DFT results

We ran LDA (VWN)+SOC on 2H-niobium disulfide (ε_biax = +1.2% in the (0001) plane) and found that its density of states within about 0.2 eV of the Fermi level is 0.955 states/eV per atom.
We ran HISS+SOC on NbMo2Se2Te4 (P3m1) (-4.5% biaxial strain in the (0001) plane) and found that its density of states within about 0.2 eV of the Fermi level is 0.373 states/eV per atom.